When Fe-doped zinc-blende AlN (4.17% of cations replaced) (no applied stress, one SQS realization with cell contents Al46Fe2N48) is calculated with DFT-r2SCAN (remark: not checked against measurements), the relative energy (wurtzite phase = 0) is 45.0 meV per formula unit.
We ran DFT-PBEsol on Be-Ti codoped zincblende AlN with 8.33% and 8.33% of the cations replaced, respectively (no applied stress, one SQS realization with cell contents Al40Be4Ti4N48) (remark: not checked against measurements) and found that its relative energy (wurtzite phase = 0) is 32.5 meV per formula unit.
We ran DFT (LDA) on rock salt ZnO with S on 8.33% of the anion sites (Zn48O44S4 supercell, cell shape and volume relaxed to zero stress) (remark: the same calculation in r2SCAN+rVV10 missed its lab check) and found that its relative energy (wurtzite phase = 0) is 281.6 meV per formula unit.
When AlN in the flat-layer P6_3/mmc-type hexagonal structure (planarity imposed), with Mg on 25% and Ge on 25% of cation sites (no applied stress, one SQS realization with cell contents Al24Mg12Ge12N48) is calculated with DFT-PBEsol (remark: not checked against measurements), the relative energy (wurtzite phase = 0) is 232.2 meV per formula unit.
We ran DFT-PBEsol on rock salt AlN with Be on 16.7% of the cation sites and Sn on 16.7% of the cation sites (stress-free, one quasi-random Al32Be8Sn8N48 cell) (remark: the same calculation in r2SCAN+rVV10 missed its lab check) and found that its relative energy (wurtzite phase = 0) is 350.6 meV per formula unit.
We ran DFT (LDA) on B3-type Zn0.67Mg0.33O:In with cation-site occupancies of 8.33% In and 4.17% compensating vacancies (no applied stress, one SQS realization with cell contents Zn26Mg16In4O48) (remark: not checked against measurements) and found that its relative energy (wurtzite phase = 0) is 45.1 meV per formula unit.
When zinc blende Al0.67Sc0.33N with Ca on 4.17% of the cation sites and Ti on 4.17% of the cation sites (stress-free, one quasi-random Al28Sc16Ti2Ca2N48 cell) is calculated with DFT-PBEsol (remark: not checked against measurements), the relative energy (wurtzite phase = 0) is 116.5 meV per formula unit.
When ZnO in the flat-layer P6_3/mmc-type hexagonal structure (planarity imposed), with Na on 4.17% and Al on 4.17% of cation sites (no applied stress, one SQS realization with cell contents Zn44Na2Al2O48) is calculated with DFT (LDA) (remark: not checked against measurements), the relative energy (wurtzite phase = 0) is 107.4 meV per formula unit.
We ran r2SCAN+rVV10 on AlN in the flat-layer P6_3/mmc-type hexagonal structure (planarity imposed), with In on 4.17% and Gd on 4.17% of cation sites (no applied stress, one SQS realization with cell contents Al44In2Gd2N48) (remark: not checked against measurements) and found that its relative energy (wurtzite phase = 0) is 248.5 meV per formula unit.
When rock salt Zn0.67Mg0.33O with Se on 8.33% of the anion sites (no applied stress, one SQS realization with cell contents Zn32Mg16O44Se4) is calculated with DFT (LDA) (remark: the same calculation in r2SCAN+rVV10 missed its lab check), the relative energy (wurtzite phase = 0) is 157.1 meV per formula unit.
We ran HSE06 on r2SCAN+rVV10 geometries on Cr-doped zinc-blende GaN (8.33% of cations replaced) (no applied stress, one SQS realization with cell contents Ga44Cr4N48) (remark: not checked against measurements) and found that its relative energy (wurtzite phase = 0) is 15.1 meV per formula unit.
We ran r2SCAN+rVV10 on rock salt ZnO with Ca on 41.7% of the cation sites (stress-free, one quasi-random Zn28Ca20O48 cell) (remark: this method missed its lab check) and found that its relative energy (wurtzite phase = 0) is -43.5 meV per formula unit.
We ran HSE06 on r2SCAN+rVV10 geometries on layered hexagonal (held flat) AlN with Ti on 8.33% of the cation sites and C on 8.33% of the anion sites (stress-free, one quasi-random Al44Ti4C4N44 cell) (remark: not checked against measurements) and found that its relative energy (wurtzite phase = 0) is 165.2 meV per formula unit.
When layered hexagonal (held flat) ZnO with Si on 4.17% of the cation sites and compensating vacancies on 4.17% of the cation sites (stress-free, one quasi-random Zn44Si2O48 cell) is calculated with DFT-PBEsol (remark: not checked against measurements), the relative energy (wurtzite phase = 0) is 105.8 meV per formula unit.
When halite-structured Al0.67Sc0.33N with a cation-site Ti occupancy of 8.33% and an anion-site C occupancy of 8.33% (no applied stress, one SQS realization with cell contents Al28Sc16Ti4C4N44) is calculated with HSE06 on r2SCAN+rVV10 geometries (remark: the same calculation in r2SCAN+rVV10 missed its lab check; sensitive to the k-mesh or electronic state), the relative energy (wurtzite phase = 0) is 74.9 meV per formula unit.
When h-BN-like bulk AlN (layers kept flat) with 2.08% cation-site Ca and 2.08% anion-site O substitution (no applied stress, one SQS realization with cell contents Al47CaN47O) is calculated with HSE06 on r2SCAN+rVV10 geometries (remark: not checked against measurements), the relative energy (wurtzite phase = 0) is 212.6 meV per formula unit.
We ran DFT-PBEsol on Cd-doped zinc-blende ZnS (8.33% of cations replaced) (no applied stress, one SQS realization with cell contents Zn44Cd4S48) (remark: not checked against measurements) and found that its relative energy (wurtzite phase = 0) is -5.2 meV per formula unit.
We ran r2SCAN+rVV10 on In-Lu codoped zincblende AlN with 8.33% and 8.33% of the cations replaced, respectively (no applied stress, one SQS realization with cell contents Al40In4Lu4N48) (remark: not checked against measurements) and found that its relative energy (wurtzite phase = 0) is 51.2 meV per formula unit.
We ran DFT-r2SCAN on rs-GaN with 25 cation% Zn and 25 cation% Ge (no applied stress, one SQS realization with cell contents Ga24Zn12Ge12N48) (remark: the same calculation in r2SCAN+rVV10 missed its lab check) and found that its relative energy (wurtzite phase = 0) is 818.6 meV per formula unit.
We ran DFT (LDA) on B3-type ZnO:Sn with cation-site occupancies of 4.17% Sn and 4.17% compensating vacancies (no applied stress, one SQS realization with cell contents Zn44Sn2O48) (remark: not checked against measurements) and found that its relative energy (wurtzite phase = 0) is 22.0 meV per formula unit.
We ran r2SCAN+rVV10 on layered hexagonal (held flat) AlN with Sr on 25% of the cation sites and Ti on 25% of the cation sites (stress-free, one quasi-random Al24Sr12Ti12N48 cell) (remark: not checked against measurements) and found that its relative energy (wurtzite phase = 0) is 259.7 meV per formula unit.
We ran DFT-PBEsol on rock salt GaN with Mg on 4.17% of the cation sites and Ge on 4.17% of the cation sites (stress-free, one quasi-random Ga44Mg2Ge2N48 cell) (remark: the same calculation in r2SCAN+rVV10 missed its lab check) and found that its relative energy (wurtzite phase = 0) is 800.7 meV per formula unit.
When layered hexagonal (held flat) Al0.75Sc0.25N with P on 4.17% of the anion sites (no applied stress, one SQS realization with cell contents Al36Sc12P2N46) is calculated with HSE06 on r2SCAN+rVV10 geometries (remark: not checked against measurements), the relative energy (wurtzite phase = 0) is 186.8 meV per formula unit.
When Al0.67Sc0.33N in the flat-layer P6_3/mmc-type hexagonal structure (planarity imposed), with Ca on 8.33% and Ti on 8.33% of cation sites (no applied stress, one SQS realization with cell contents Al24Sc16Ti4Ca4N48) is calculated with DFT-PBEsol (remark: not checked against measurements), the relative energy (wurtzite phase = 0) is 24.0 meV per formula unit.